Computed values

homogeneous gas-phase protolytic reaction between SnCl$_{4}$ and PH$_{3}$ producing Sn(PH$_{2}$)Cl$_{3}$ and HCl by ωB97X-D3(BJ) => d(Sn-Cl) for the reacting bond of reactant 1 2.28 angstrom, Mayer bond order in reactant 1 of the Sn–Cl bond involved in the reaction 1.04, Hirshfeld charge of Sn in the first reactant 0.56 e, R_H–P (reacting bond in reactant 2) 1.42 angstrom, Mayer bond order in reactant 2 of the H–P bond involved in the reaction 0.98